Relaxed structures from a DFT study of Fe on Ga's site at the As core of the perfect 60° dislocation in GaAs (F-43m)

They can include metastable forms and reference structures, such as a clean host or a free molecule. Learned potentials proposed many of the starting structures, and made any amorphous part.

The defect in the dipole's cell (As288FeGa287, net moment 5 μB), relaxed in r2SCAN:
576
Lattice="18.9511 -19.7375 -0.8986 22.6495 19.7375 0.508 0 0 16.0337" pbc="T T T"
As 24.82 -0.432 -0.225
As 23.012 -3.707 0.016
Ga 18.327 -2.877 0.001
Ga 25.318 -2.869 0.018
Ga 23.179 -6.171 0.145
As 16.09 -3.751 0.087
As 20.663 -16.861 0.201
Ga 23.047 -16.036 0.19
As 23.198 -13.564 0.232
As 25.61 -10.274 0.233
Ga 20.93 -9.452 0.224
As 20.873 -6.991 0.166
As 27.957 -6.915 0.211
Ga 16.264 -6.192 0.226
As 30.336 -3.43 0.191
Ga 16.132 -16.034 0.264
As 16.281 -13.579 0.325
Ga 25.56 -12.767 0.251
Ga 18.585 -12.74 0.264
As 18.625 -10.284 0.268
Ga 27.954 -9.433 0.276
Ga 30.299 -5.986 0.275
Ga 14.069 -9.478 0.385
As 14.007 -7.055 0.389
Ga 11.652 -3.035 0.442
As 11.161 -0.667 0.432
As 11.786 -10.291 0.508
Ga 32.879 -2.735 0.494
Ga 9.469 -6.372 0.617
As 7.159 -7.053 0.721
As 9.469 -3.988 0.741
As 40.45 -0.436 0.653
As 33.509 -0.316 0.735
Ga 35.922 0.446 0.69
As 36.469 2.869 0.835
Ga 5.173 -2.856 0.872
Ga 1.233 0.438 1.024
Ga 32.141 3.968 1.006
Ga 34.447 7.041 0.958
As 5.724 -0.44 1.057
Ga 8.143 0.338 1.082
As 8.832 2.75 1.145
As 29.905 3.107 1.143
As 32.134 6.356 1.058
Ga 27.562 7.073 1.239
Ga 29.814 10.277 1.161
Ga 11.359 3.456 1.276
As 11.318 6.009 1.257
Ga 13.653 6.929 1.331
As 13.658 9.451 1.278
As 27.522 9.492 1.255
Ga 25.332 13.59 1.337
Ga 25.444 3.742 1.414
As 18.406 6.155 1.411
As 25.313 6.187 1.353
Ga 20.712 6.984 1.405
As 20.67 9.446 1.376
Ga 16.003 10.276 1.35
Ga 22.974 10.282 1.35
As 23.028 12.738 1.378
As 16.065 12.764 1.355
Ga 18.426 13.56 1.395
As 25.505 16.041 1.414
As 16.253 2.838 1.469
As 23.208 2.861 1.506
Ga 18.554 3.69 1.496
As 18.627 16.024 1.455
Ga 21.004 16.867 1.459
As 14.451 -0.538 1.564
Ga 16.679 0.39 1.678
Ga 23.614 0.421 1.735
As 21.357 -0.44 1.753
As 28.272 -0.355 1.779
As 19.513 -3.715 2.028
Ga 21.789 -2.88 1.99
As 26.601 -3.654 2.068
Ga 14.933 -2.928 2.081
Ga 28.946 -2.768 2.124
Ga 30.271 0.902 2.073
Ga 19.55 -16.024 2.214
Ga 22.046 -12.737 2.237
As 22.095 -10.27 2.23
Ga 24.424 -9.453 2.227
As 17.418 -7.011 2.23
As 24.387 -6.976 2.165
Ga 19.696 -6.17 2.163
Ga 26.714 -6.134 2.19
As 17.211 -16.881 2.254
As 19.716 -13.564 2.26
Ga 15.186 -12.728 2.344
As 29.119 -10.313 2.298
Ga 17.485 -9.458 2.277
As 31.476 -6.882 2.31
As 15.2 -10.293 2.375
Ga 12.873 -6.274 2.419
As 12.758 -3.864 2.418
Ga 10.639 -9.525 2.534
Ga 33.854 -6.119 2.454
As 34.017 -3.634 2.504
As 10.614 -7.126 2.592
Ga 36.456 -2.86 2.565
Ga 6.072 -6.211 2.75
As 36.981 -0.43 2.681
Ga 39.368 0.422 2.665
Ga 8.458 -3.098 2.787
Ga 32.578 0.73 2.783
As 6.157 -3.78 2.85
Ga 35.47 3.787 2.859
As 35.545 6.209 2.94
As 2.28 -0.416 3.036
As 33.177 3.085 2.978
As 9.052 -0.733 3.099
Ga 4.658 0.438 3.058
As 5.213 2.865 3.103
Ga 7.658 3.625 3.139
Ga 30.998 7.112 3.086
As 30.965 9.513 3.142
Ga 28.762 3.901 3.165
As 7.763 6.116 3.165
As 28.719 6.308 3.225
Ga 10.141 6.895 3.239
As 12.669 2.708 3.318
As 24.112 9.455 3.346
Ga 12.487 10.324 3.261
Ga 26.394 10.304 3.276
As 26.424 12.739 3.324
Ga 13.147 0.239 3.445
As 26.597 2.913 3.424
Ga 14.988 3.639 3.43
As 14.879 6.126 3.359
As 21.882 6.161 3.414
Ga 17.206 6.969 3.401
Ga 24.161 7.007 3.361
As 17.179 9.447 3.363
Ga 19.509 10.266 3.38
As 19.572 12.731 3.397
Ga 21.901 13.565 3.391
Ga 24.434 16.889 3.432
As 19.764 2.86 3.525
Ga 22.038 3.705 3.495
As 22.098 16.023 3.456
As 17.898 -0.444 3.73
Ga 20.157 0.413 3.72
Ga 27.039 0.498 3.73
As 24.817 -0.432 3.785
As 23.009 -3.707 4.026
Ga 18.335 -2.878 4.014
Ga 25.316 -2.868 4.027
As 16.099 -3.752 4.103
As 20.652 -16.86 4.214
Ga 23.032 -16.025 4.212
As 23.194 -13.558 4.244
As 25.608 -10.273 4.243
Ga 20.929 -9.454 4.233
As 20.871 -6.992 4.176
As 27.957 -6.917 4.218
Ga 16.267 -6.193 4.237
Ga 23.178 -6.172 4.154
As 30.336 -3.431 4.2
Ga 16.134 -16.035 4.274
As 16.281 -13.579 4.335
Ga 25.556 -12.765 4.264
Ga 18.586 -12.741 4.274
As 18.624 -10.283 4.278
Ga 27.953 -9.437 4.283
Ga 30.299 -5.988 4.283
Ga 14.072 -9.483 4.398
As 14.014 -7.062 4.406
Ga 11.644 -3.024 4.433
As 11.137 -0.65 4.402
As 11.789 -10.295 4.513
Ga 32.88 -2.736 4.502
Ga 9.473 -6.379 4.623
As 7.16 -7.057 4.728
As 9.471 -3.997 4.743
As 40.431 -0.436 4.665
As 33.511 -0.317 4.744
Ga 35.926 0.446 4.699
As 36.47 2.869 4.844
Ga 5.167 -2.859 4.877
Ga 1.201 0.443 5.044
Ga 32.142 3.967 5.014
Ga 34.448 7.038 4.965
As 5.705 -0.442 5.07
Ga 8.125 0.333 5.065
As 8.823 2.744 5.149
As 32.134 6.355 5.066
As 29.905 3.108 5.151
Ga 27.562 7.072 5.247
Ga 29.814 10.274 5.169
Ga 11.356 3.452 5.282
As 11.316 6.004 5.264
Ga 13.651 6.926 5.338
As 13.657 9.448 5.286
As 27.522 9.491 5.263
Ga 25.33 13.587 5.344
Ga 25.444 3.742 5.422
As 18.404 6.154 5.418
As 25.313 6.186 5.361
Ga 20.71 6.983 5.413
As 20.668 9.444 5.385
Ga 16.001 10.274 5.358
Ga 22.973 10.281 5.358
As 23.026 12.737 5.386
As 16.063 12.762 5.363
Ga 18.424 13.559 5.404
As 25.5 16.038 5.422
As 16.251 2.838 5.478
As 23.209 2.86 5.515
Ga 18.553 3.689 5.504
As 18.622 16.023 5.464
Ga 20.997 16.865 5.469
As 14.442 -0.54 5.572
Ga 16.671 0.389 5.686
Ga 23.613 0.421 5.747
As 21.356 -0.439 5.769
As 28.272 -0.356 5.786
As 19.513 -3.714 6.043
Ga 21.789 -2.88 6.002
As 26.601 -3.654 6.075
Ga 14.929 -2.926 6.089
Ga 28.947 -2.768 6.132
Ga 30.272 0.902 6.076
Ga 19.549 -16.024 6.231
As 22.095 -10.27 6.241
Ga 24.425 -9.454 6.238
As 17.416 -7.008 6.245
As 24.387 -6.977 6.174
Ga 19.696 -6.17 6.174
Ga 26.714 -6.134 6.198
As 17.21 -16.882 6.267
As 19.715 -13.565 6.272
Ga 22.046 -12.737 6.253
As 29.118 -10.316 6.306
Ga 17.484 -9.456 6.289
As 31.476 -6.883 6.318
Ga 15.185 -12.727 6.356
As 15.199 -10.292 6.39
Ga 12.869 -6.264 6.426
As 12.747 -3.851 6.419
Ga 10.642 -9.534 6.54
Ga 33.854 -6.119 6.463
As 34.017 -3.635 6.514
As 10.617 -7.138 6.594
Ga 36.455 -2.86 6.577
As 36.981 -0.431 6.693
Ga 39.366 0.422 6.685
Ga 6.071 -6.216 6.755
Ga 8.453 -3.106 6.782
Ga 32.577 0.73 6.791
As 6.152 -3.785 6.852
Ga 35.469 3.789 6.868
As 35.544 6.211 6.95
As 2.264 -0.417 7.044
As 33.177 3.085 6.987
As 9.04 -0.739 7.075
Ga 4.636 0.436 7.067
As 5.207 2.861 7.113
Ga 7.654 3.618 7.149
Ga 30.998 7.11 7.093
As 30.966 9.51 7.149
Ga 28.762 3.9 7.173
As 7.762 6.111 7.174
As 28.719 6.307 7.233
Ga 10.14 6.891 7.247
As 12.667 2.707 7.325
Ga 12.487 10.322 7.269
Ga 26.392 10.302 7.283
As 26.422 12.737 7.331
As 26.597 2.913 7.432
Ga 14.985 3.64 7.437
As 14.877 6.126 7.367
As 21.881 6.159 7.422
Ga 17.205 6.968 7.409
Ga 24.16 7.005 7.369
As 17.178 9.446 7.371
As 24.111 9.454 7.354
Ga 19.507 10.265 7.389
As 19.57 12.73 7.405
Ga 21.899 13.564 7.4
Ga 24.428 16.887 7.441
Ga 13.14 0.237 7.455
As 19.762 2.859 7.534
Ga 22.037 3.703 7.504
As 22.094 16.022 7.464
As 17.881 -0.442 7.744
Ga 20.146 0.412 7.732
Ga 27.041 0.498 7.738
As 24.82 -0.433 7.793
As 23.012 -3.708 8.035
Ga 18.326 -2.876 8.025
Ga 25.318 -2.869 8.036
As 16.086 -3.743 8.12
As 20.659 -16.861 8.228
Ga 23.042 -16.036 8.233
Ga 20.929 -9.453 8.243
As 20.873 -6.991 8.185
As 27.957 -6.917 8.226
Ga 16.26 -6.186 8.249
Ga 23.179 -6.171 8.163
As 30.336 -3.431 8.208
Ga 16.132 -16.035 8.284
As 16.281 -13.58 8.344
As 23.197 -13.565 8.256
Ga 25.56 -12.771 8.276
Ga 18.585 -12.74 8.284
As 18.625 -10.284 8.286
As 25.61 -10.277 8.252
Ga 27.954 -9.436 8.291
Ga 30.299 -5.987 8.291
Ga 14.067 -9.472 8.409
As 14.003 -7.046 8.42
Ga 11.636 -3.011 8.44
As 11.116 -0.639 8.396
As 11.786 -10.29 8.527
Ga 32.879 -2.735 8.511
Ga 9.474 -6.398 8.621
As 7.158 -7.062 8.733
As 9.475 -4.02 8.727
As 40.442 -0.436 8.681
Ga 35.922 0.446 8.708
As 33.509 -0.316 8.752
Ga 5.162 -2.866 8.879
As 36.468 2.869 8.853
Ga 8.089 0.324 9.029
Ga 32.142 3.968 9.023
Ga 34.448 7.042 8.976
As 5.683 -0.447 9.07
Ga 1.22 0.439 9.07
As 32.134 6.357 9.075
As 8.82 2.728 9.156
As 29.905 3.108 9.159
Ga 29.812 10.27 9.175
Ga 11.35 3.449 9.286
As 11.315 6.003 9.273
Ga 13.65 6.926 9.347
Ga 27.561 7.069 9.255
As 13.657 9.448 9.295
As 27.52 9.488 9.271
Ga 25.443 3.741 9.43
As 18.404 6.154 9.426
As 25.312 6.185 9.369
Ga 20.71 6.982 9.421
As 20.668 9.443 9.393
Ga 16.002 10.274 9.367
Ga 22.972 10.28 9.366
As 23.024 12.736 9.394
As 16.064 12.763 9.372
Ga 18.425 13.559 9.414
Ga 25.327 13.585 9.351
As 25.496 16.037 9.428
As 16.248 2.84 9.485
As 23.208 2.86 9.523
Ga 18.552 3.688 9.512
As 18.625 16.023 9.474
Ga 21.001 16.866 9.482
As 14.4 -0.525 9.608
Ga 16.646 0.39 9.701
As 21.357 -0.44 9.774
As 28.273 -0.356 9.795
Ga 23.614 0.421 9.754
As 19.513 -3.715 10.048
Ga 21.79 -2.881 10.009
As 26.602 -3.654 10.084
Ga 14.911 -2.912 10.106
Ga 28.947 -2.768 10.14
Ga 30.272 0.903 10.088
Ga 19.549 -16.024 10.24
As 22.096 -10.269 10.248
Ga 24.426 -9.453 10.245
As 17.417 -7.01 10.25
As 24.389 -6.976 10.182
Ga 19.696 -6.17 10.181
Ga 26.715 -6.135 10.206
As 17.21 -16.882 10.275
As 19.716 -13.564 10.28
Ga 22.047 -12.736 10.26
As 29.12 -10.311 10.313
Ga 17.484 -9.457 10.295
As 31.477 -6.881 10.326
Ga 15.185 -12.727 10.362
As 15.2 -10.292 10.394
Ga 12.856 -6.244 10.441
As 12.722 -3.823 10.444
Ga 33.855 -6.118 10.471
As 34.017 -3.633 10.522
Ga 10.639 -9.524 10.554
As 10.607 -7.125 10.612
Ga 36.456 -2.86 10.585
As 36.979 -0.43 10.701
Ga 39.365 0.422 10.692
Ga 6.062 -6.228 10.76
Ga 8.44 -3.173 10.76
Ga 32.577 0.73 10.801
As 6.133 -3.802 10.858
Ga 35.469 3.789 10.877
As 8.932 -0.801 11.029
As 33.176 3.086 10.996
As 35.544 6.211 10.959
As 2.303 -0.419 11.065
Ga 4.704 0.409 11.126
As 5.23 2.849 11.13
Ga 30.998 7.113 11.103
Ga 7.683 3.602 11.177
Ga 28.762 3.901 11.182
As 7.77 6.104 11.185
As 28.719 6.308 11.242
As 30.964 9.514 11.16
As 12.66 2.741 11.347
Ga 10.143 6.898 11.256
Ga 12.489 10.326 11.277
Ga 26.389 10.296 11.291
As 26.415 12.728 11.338
As 26.597 2.913 11.44
Ga 14.991 3.646 11.447
As 14.88 6.131 11.376
As 21.88 6.158 11.43
Ga 17.208 6.971 11.417
Ga 24.158 7.003 11.378
As 17.181 9.448 11.38
As 24.108 9.451 11.363
Ga 19.51 10.266 11.397
As 19.573 12.732 11.414
Ga 21.903 13.566 11.409
Ga 13.091 0.281 11.5
As 19.762 2.859 11.542
Ga 22.036 3.703 11.512
As 22.103 16.023 11.474
Ga 24.44 16.891 11.455
As 17.887 -0.444 11.743
Ga 20.149 0.412 11.735
Ga 27.041 0.498 11.746
As 24.82 -0.432 11.801
As 23.012 -3.708 12.042
Ga 18.328 -2.878 12.03
Ga 25.318 -2.869 12.044
As 16.09 -3.748 12.117
As 20.661 -16.862 12.233
Ga 23.045 -16.031 12.23
Ga 20.93 -9.453 12.25
As 20.873 -6.991 12.192
As 27.958 -6.916 12.235
Ga 23.18 -6.171 12.17
As 30.336 -3.43 12.216
Ga 16.131 -16.034 12.292
As 23.198 -13.562 12.261
Ga 25.562 -12.768 12.279
Ga 18.585 -12.74 12.291
As 18.625 -10.284 12.293
As 25.611 -10.275 12.259
Ga 27.955 -9.435 12.299
Ga 16.262 -6.19 12.253
Ga 30.3 -5.987 12.3
As 16.28 -13.579 12.351
Ga 14.068 -9.477 12.412
As 14.006 -7.053 12.418
As 10.977 -0.627 12.352
As 11.785 -10.29 12.535
Ga 11.583 -3.005 12.471
Ga 32.879 -2.735 12.52
Ga 9.464 -6.382 12.644
As 7.152 -7.057 12.745
As 40.442 -0.435 12.686
Ga 35.922 0.446 12.717
As 9.429 -3.997 12.766
As 33.509 -0.316 12.761
Ga 5.181 -2.834 12.89
As 36.468 2.869 12.861
Ga 32.141 3.969 13.031
Ga 34.447 7.042 12.984
As 5.894 -0.471 13.063
Fe 8.398 0.32 13.093
Ga 1.22 0.437 13.069
As 32.133 6.357 13.083
As 8.904 2.739 13.173
As 29.905 3.108 13.168
Ga 29.811 10.274 13.187
Ga 11.356 3.51 13.308
As 11.333 6.042 13.285
Ga 27.562 7.071 13.264
As 13.664 9.461 13.304
As 27.519 9.49 13.28
Ga 25.444 3.741 13.439
As 18.404 6.154 13.436
As 25.312 6.186 13.378
Ga 13.663 6.945 13.358
Ga 20.71 6.983 13.43
As 20.669 9.445 13.402
Ga 16.007 10.281 13.376
Ga 22.974 10.281 13.375
As 23.03 12.738 13.403
As 16.067 12.768 13.38
Ga 18.428 13.562 13.422
Ga 25.335 13.588 13.361
As 25.517 16.038 13.437
As 16.248 2.84 13.495
As 23.208 2.86 13.532
Ga 18.552 3.688 13.521
As 18.627 16.025 13.482
Ga 21.003 16.867 13.488
As 14.412 -0.535 13.584
Ga 16.653 0.39 13.691
As 21.358 -0.44 13.779
As 28.273 -0.355 13.803
Ga 23.615 0.421 13.761
Ga 21.79 -2.881 14.016
As 19.514 -3.715 14.055
As 26.602 -3.654 14.092
Ga 14.915 -2.925 14.099
Ga 28.947 -2.768 14.149
Ga 30.271 0.903 14.096
Ga 19.549 -16.023 14.242
As 24.389 -6.976 14.19
Ga 19.696 -6.17 14.188
Ga 26.715 -6.134 14.215
As 17.211 -16.881 14.281
As 19.716 -13.564 14.287
Ga 22.047 -12.736 14.265
As 22.096 -10.269 14.256
As 29.12 -10.307 14.325
Ga 17.484 -9.458 14.302
Ga 24.426 -9.453 14.252
As 17.418 -7.011 14.256
As 31.477 -6.879 14.336
Ga 15.185 -12.727 14.369
As 15.2 -10.292 14.4
Ga 12.861 -6.259 14.437
As 12.731 -3.843 14.43
Ga 33.856 -6.117 14.48
As 34.017 -3.633 14.53
Ga 10.638 -9.525 14.562
As 10.608 -7.126 14.62
Ga 36.456 -2.859 14.592
As 36.98 -0.43 14.709
Ga 39.366 0.422 14.698
Ga 6.074 -6.205 14.776
Ga 8.454 -3.076 14.819
Ga 32.576 0.73 14.809
As 6.156 -3.772 14.875
Ga 35.468 3.789 14.885
Ga 4.734 0.407 15.03
As 33.176 3.086 15.004
As 35.543 6.211 14.966
As 9.108 -0.71 15.15
As 2.321 -0.42 15.05
As 5.238 2.851 15.119
Ga 7.686 3.616 15.147
Ga 30.997 7.112 15.111
Ga 28.762 3.901 15.191
As 7.771 6.113 15.188
As 30.964 9.513 15.168
As 12.666 2.718 15.342
As 28.719 6.308 15.251
Ga 10.144 6.904 15.267
Ga 12.49 10.328 15.288
Ga 26.394 10.305 15.301
As 26.426 12.741 15.35
As 26.597 2.914 15.449
As 14.881 6.129 15.385
As 21.882 6.16 15.439
Ga 17.208 6.971 15.427
Ga 24.161 7.007 15.386
As 17.181 9.448 15.389
As 24.113 9.456 15.372
Ga 19.51 10.267 15.406
As 19.574 12.732 15.422
Ga 21.904 13.567 15.416
Ga 13.144 0.247 15.487
Ga 14.985 3.641 15.458
Ga 22.037 3.704 15.52
As 22.106 16.024 15.48
Ga 24.445 16.892 15.453
As 19.763 2.859 15.55
As 17.886 -0.443 15.746
Ga 20.149 0.411 15.74
Ga 27.041 0.498 15.755
